First-principles data

With WC, we obtain for a two-dimensional crystal of WSSe (uniaxial strain of +4% parallel to the shortest primitive vector) a conduction-band effective mass of 0.29 m₀.
Calculations on NdCoB$_2$ (Pmn2$_1$) with PET-OMat-S (machine-learned potential) yield a B$_0$ of 122 GPa.
Calculations on BaNi$_2$As$_2$ (I4/mmm) (at 20 gigapascals) with DFT-PBEsol yield a lattice constant a of 4.038 angstrom, a c lattice constant of 9.646 angstrom, a volumetric mass density of 8.542 g/cc, a mean NN distance of 2.468 angstrom and a mean bond length between the Ni site and its 4 nearest neighbours of 2.299 angstrom.
With DFT-PBE, we obtain for H-LaBO$_3$ (P2$_1$/m) (-1% uniaxial deformation along [001]) a directionally averaged hole effective mass (harmonic mean) of 1.428 m₀, a strain energy per atom of 0.386 meV per atom and a uniaxial stress (tension positive) of -0.729 GPa.
Calculations on Ge$_2$N$_2$O (Cmc2$_1$) ((100) plane strained biaxially by +2%) with PBE0 yield a theoretical lowest direct band-gap energy E$_{dir}$ of 4.741 eV.
Calculations on MgZnO2 (C2/m) (at 5 GPa) with SevenNet-0 (machine-learned potential) yield a volume per atom of 10 A^3/atom.
With DFT-r2SCAN, we obtain for cubic perovskite TlMnF$_3$ a lattice constant a of 4.229 angstrom, a volumetric mass density of 6.943 g/cc, a mean NN distance of 2.290 angstrom, a minimum distance from Tl to its nearest neighbors of 2.991 angstrom and a maximum first-shell Tl–neighbour separation r$_{max}$ of 2.991 angstrom. When TlMnF3 (Pm-3m) is measured, a = 4.238 Å (cubic perovskite, 60 K) and the density is 6.79 g/cm³ (cubic perovskite).
With optB88-vdW, we obtain for Ag$_2$InSn (P3m1) (remark: doubtful) an average DOS within approximately ±0.2 eV of the Fermi level of 0.366 states/eV per atom.
With SevenNet-0 (machine-learned potential), we obtain for Ti$_2$InN (P6$_3$/mmc) (-0.75% uniaxial deformation along [11$\bar{2}$0]) a volume per atom of 15 A^3/atom.
Calculations on a two-dimensional crystal of GeSb$_2$S$_4$ (+0.5% equibiaxial in-plane strain) with DFT-r2SCAN (remark: doubtful) yield an ionization potential of 5.1 eV.
Calculations on CdZnSi$_2$O$_6$ (R3) with DFT-PBE yield a volumetric mass density of 5.135 g/cc, a mean NN distance of 1.859 angstrom, a lattice constant a of 4.890 angstrom, a c lattice constant of 15.45 angstrom and a mean bond length between the Si site and its 6 nearest neighbours of 1.826 angstrom.
Calculations on NbTiS$_4$ (P$\bar{6}$m2) with PBE+D3(BJ) yield an E$_{form}$ of -1.2 eV per atom.
Calculations on Au$_3$Pd$_2$Cu$_2$Al$_2$ (P3m1) with DFT-PBEsol yield an average DOS within approximately ±0.2 eV of the Fermi level of 0.344 states/eV per atom.
Calculations on a two-dimensional crystal of GaSbBr$_6$ (+1.5% equibiaxial in-plane strain) with HSE06@PBE yield a theoretical energy band gap of 3.0 eV.
With GFN1-xTB (tight binding), we obtain for SnSi$_7$ (Amm2) ((001) plane strained biaxially by +1%) a strain energy per atom of 1.650 meV per atom and an avg. in-plane stress (+ = tension) of 1.131 GPa.
With DFT-PBE, we obtain for Ga$_5$P$_3$As$_2$ (R3m) ((0001) plane strained biaxially by -0.75%) a lattice constant a of 3.931 angstrom, a c lattice constant of 48.66 angstrom, a volumetric mass density of 4.525 g/cc, a mean NN distance of 2.402 angstrom, a minimum distance from Ga to its nearest neighbors of 2.382 angstrom and a maximum first-shell Ga–neighbour separation r$_{max}$ of 2.482 angstrom.